First-principles data

Calculations on an isolated Fe⁰–Xe⁰ atom pair (lowest potential curve found, separated-atom asymptote set to zero) with scalar-relativistic Hartree-Fock (remark: not checked against measurements) yield an interaction energy (2.2 Å apart) of 3.713 eV, an interaction energy (2.4 Å apart) of 2.325 eV, an interaction energy (2.6 Å apart) of 1.520 eV, an interaction energy (2.8 Å apart) of 1.020 eV, an interaction energy (3 Å apart) of 0.693 eV and an interaction energy (3.25 Å apart) of 0.427 eV.

Calculations on an isolated pair of neutral Mn and Ag atoms (lowest electronic state found, relative to the separate atoms) with scalar-relativistic Hartree-Fock (remark: not checked against measurements) yield an interaction energy (0.25 Å apart) of 11899.9 eV, an interaction energy (0.3 Å apart) of 7630.6 eV, an interaction energy (0.35 Å apart) of 5131.2 eV, an interaction energy (0.4 Å apart) of 3575.2 eV, an interaction energy (0.45 Å apart) of 2568.6 eV and an interaction energy (0.5 Å apart) of 1897.8 eV.

Calculations on an isolated Nb⁰–W⁰ atom pair (lowest potential curve found, separated-atom asymptote set to zero) with scalar-relativistic CCSD(T) (remark: not checked against measurements; lacks spin-orbit coupling, which matters here) yield an interaction energy (1.1 Å apart) of 127.2 eV, an interaction energy (1.2 Å apart) of 74.81 eV, an interaction energy (1.3 Å apart) of 42.47 eV, an interaction energy (1.4 Å apart) of 22.42 eV, an interaction energy (1.5 Å apart) of 10.16 eV and an interaction energy (1.6 Å apart) of 2.923 eV.

Calculations on an isolated Mn⁰–Tl⁰ atom pair (lowest potential curve found, separated-atom asymptote set to zero) with scalar-relativistic Hartree-Fock (remark: not checked against measurements) yield an interaction energy (0.7 Å apart) of 784.5 eV, an interaction energy (0.8 Å apart) of 464.3 eV and an interaction energy (0.9 Å apart) of 290.3 eV.

With scalar-relativistic ωB97M-V, we obtain for an isolated Pt⁰–Pb⁰ atom pair (lowest potential curve found, separated-atom asymptote set to zero) (remark: not checked against measurements; lacks spin-orbit coupling, which matters here) an interaction energy (2 Å apart) of 0.115 eV and an interaction energy (2.2 Å apart) of -2.692 eV.

With scalar-relativistic ωB97M-V, we obtain for an isolated Ti⁰–Hf⁰ atom pair (lowest potential curve found, separated-atom asymptote set to zero) (remark: not checked against measurements) an interaction energy (0.7 Å apart) of 621.2 eV, an interaction energy (0.8 Å apart) of 361.5 eV and an interaction energy (0.9 Å apart) of 213.9 eV.

With scalar-relativistic Hartree-Fock, we obtain for an isolated pair of neutral Ti and Rb atoms (lowest electronic state found, relative to the separate atoms) (remark: not checked against measurements) an interaction energy (2 Å apart) of 5.349 eV, an interaction energy (2.2 Å apart) of 3.400 eV, an interaction energy (2.4 Å apart) of 2.388 eV, an interaction energy (2.6 Å apart) of 1.810 eV and an interaction energy (2.8 Å apart) of 1.440 eV.

With scalar-relativistic PBE0, we obtain for an isolated Sn⁰–Sb⁰ atom pair (lowest potential curve found, separated-atom asymptote set to zero) (remark: not checked against measurements) an interaction energy (0.35 Å apart) of 9390.6 eV, an interaction energy (0.4 Å apart) of 6550.1 eV, an interaction energy (0.45 Å apart) of 4763.3 eV, an interaction energy (0.5 Å apart) of 3540.7 eV, an interaction energy (0.6 Å apart) of 2009.9 eV and an interaction energy (0.7 Å apart) of 1172.3 eV.

Calculations on an isolated N⁰–Hf⁰ atom pair (lowest potential curve found, separated-atom asymptote set to zero) with scalar-relativistic LDA (remark: not checked against measurements; lacks spin-orbit coupling, which matters here) yield an interaction energy (1.4 Å apart) of -3.578 eV and an interaction energy (1.5 Å apart) of -5.936 eV.

Calculations on an isolated Ne⁰–Cr⁰ atom pair (lowest potential curve found, separated-atom asymptote set to zero) with scalar-relativistic r²SCAN (remark: not checked against measurements) yield an interaction energy (0.125 Å apart) of 11701.3 eV, an interaction energy (0.15 Å apart) of 8488.6 eV, an interaction energy (0.2 Å apart) of 4844.0 eV, an interaction energy (0.25 Å apart) of 3017.8 eV, an interaction energy (0.3 Å apart) of 2024.2 eV and an interaction energy (0.35 Å apart) of 1429.9 eV.

With scalar-relativistic r²SCAN, we obtain for an isolated pair of neutral K and Ge atoms (lowest electronic state found, relative to the separate atoms) (remark: not checked against measurements) an interaction energy (1.1 Å apart) of 69.99 eV, an interaction energy (1.2 Å apart) of 46.82 eV, an interaction energy (1.3 Å apart) of 31.45 eV, an interaction energy (1.4 Å apart) of 21.30 eV, an interaction energy (1.5 Å apart) of 14.57 eV and an interaction energy (1.6 Å apart) of 10.05 eV.

With scalar-relativistic PBE0, we obtain for an isolated pair of neutral La and Hf atoms (lowest electronic state found, relative to the separate atoms) (remark: not checked against measurements) an interaction energy (0.9 Å apart) of 474.6 eV and an interaction energy (1 Å apart) of 299.9 eV.

Calculations on the Rh + Rh system (two neutral atoms in free space) (lowest potential curve found, separated-atom asymptote set to zero) with scalar-relativistic Hartree-Fock (remark: not checked against measurements) yield an interaction energy (0.8 Å apart) of 554.7 eV, an interaction energy (0.9 Å apart) of 324.8 eV, an interaction energy (1 Å apart) of 195.2 eV, an interaction energy (1.1 Å apart) of 119.9 eV, an interaction energy (1.2 Å apart) of 75.19 eV and an interaction energy (1.3 Å apart) of 48.35 eV.

With scalar-relativistic ωB97M-V, we obtain for an isolated As⁰–Au⁰ atom pair (lowest potential curve found, separated-atom asymptote set to zero) (remark: not checked against measurements) an interaction energy (0.35 Å apart) of 8957.6 eV, an interaction energy (0.4 Å apart) of 6154.9 eV, an interaction energy (0.45 Å apart) of 4347.5 eV, an interaction energy (0.5 Å apart) of 3105.4 eV, an interaction energy (0.6 Å apart) of 1629.9 eV and an interaction energy (0.7 Å apart) of 919.1 eV.

Calculations on an isolated Sr⁰–Bi⁰ atom pair (lowest potential curve found, separated-atom asymptote set to zero) with scalar-relativistic CCSD(T) (remark: not checked against measurements; lacks spin-orbit coupling, which matters here; less sure, as one determinant describes the pair poorly) yield an interaction energy (2.6 Å apart) of 0.442 eV and an interaction energy (2.8 Å apart) of -0.212 eV.

Calculations on an isolated Ne⁰–W⁰ atom pair (lowest potential curve found, separated-atom asymptote set to zero) with scalar-relativistic LDA (remark: not checked against measurements; lacks spin-orbit coupling, which matters here) yield an interaction energy (1.4 Å apart) of 12.39 eV, an interaction energy (1.5 Å apart) of 7.624 eV, an interaction energy (1.6 Å apart) of 4.719 eV, an interaction energy (1.8 Å apart) of 1.964 eV, an interaction energy (2 Å apart) of 1.048 eV and an interaction energy (2.2 Å apart) of 0.593 eV.

Calculations on an isolated Zr⁰–Mo⁰ atom pair (lowest potential curve found, separated-atom asymptote set to zero) with scalar-relativistic ωB97M-V (remark: not checked against measurements) yield an interaction energy (1.3 Å apart) of 38.37 eV, an interaction energy (1.4 Å apart) of 21.29 eV, an interaction energy (1.5 Å apart) of 10.80 eV, an interaction energy (1.6 Å apart) of 4.608 eV, an interaction energy (1.8 Å apart) of -0.678 eV and an interaction energy (2 Å apart) of -2.168 eV.

Calculations on an isolated Ni⁰–Br⁰ atom pair (lowest potential curve found, separated-atom asymptote set to zero) with scalar-relativistic MP2 (remark: not checked against measurements) yield an interaction energy (1.5 Å apart) of 5.780 eV, an interaction energy (1.6 Å apart) of 1.887 eV, an interaction energy (1.8 Å apart) of -2.151 eV and an interaction energy (2 Å apart) of -3.436 eV.

With scalar-relativistic MP2, we obtain for an isolated pair of neutral Ni and Os atoms (lowest electronic state found, relative to the separate atoms) (remark: not checked against measurements; lacks spin-orbit coupling, which matters here) an interaction energy (1 Å apart) of 141.6 eV, an interaction energy (1.1 Å apart) of 83.87 eV, an interaction energy (1.2 Å apart) of 49.15 eV and an interaction energy (1.3 Å apart) of 28.16 eV.

With scalar-relativistic Hartree-Fock, we obtain for an isolated pair of neutral Br and Hf atoms (lowest electronic state found, relative to the separate atoms) (remark: not checked against measurements; lacks spin-orbit coupling, which matters here) an interaction energy (1.1 Å apart) of 135.3 eV, an interaction energy (1.2 Å apart) of 89.80 eV, an interaction energy (1.3 Å apart) of 60.35 eV, an interaction energy (1.4 Å apart) of 40.28 eV, an interaction energy (1.5 Å apart) of 26.28 eV and an interaction energy (1.6 Å apart) of 16.66 eV.

Calculations on an isolated pair of neutral Se and La atoms (lowest electronic state found, relative to the separate atoms) with scalar-relativistic PBE0 (remark: not checked against measurements) yield an interaction energy (1.3 Å apart) of 69.56 eV, an interaction energy (1.4 Å apart) of 46.50 eV, an interaction energy (1.5 Å apart) of 30.39 eV, an interaction energy (1.6 Å apart) of 18.89 eV, an interaction energy (1.8 Å apart) of 5.129 eV and an interaction energy (2 Å apart) of -1.435 eV.

With scalar-relativistic Hartree-Fock, we obtain for an isolated He⁰–Sr⁰ atom pair (lowest potential curve found, separated-atom asymptote set to zero) (remark: not checked against measurements) an interaction energy (3.5 Å apart) of 0.112 eV and an interaction energy (3.75 Å apart) of 0.075 eV.

With scalar-relativistic LDA, we obtain for an isolated pair of neutral Na and Lu atoms (lowest electronic state found, relative to the separate atoms) (remark: not checked against measurements) an interaction energy (1.2 Å apart) of 39.70 eV, an interaction energy (1.3 Å apart) of 27.06 eV, an interaction energy (1.4 Å apart) of 18.65 eV, an interaction energy (1.5 Å apart) of 12.80 eV, an interaction energy (1.6 Å apart) of 8.853 eV and an interaction energy (1.8 Å apart) of 4.439 eV.

Calculations on an isolated Sr⁰–Cs⁰ atom pair (lowest potential curve found, separated-atom asymptote set to zero) with scalar-relativistic CCSD(T) (remark: not checked against measurements; less sure, as one determinant describes the pair poorly) yield an interaction energy (0.6 Å apart) of 1739.0 eV.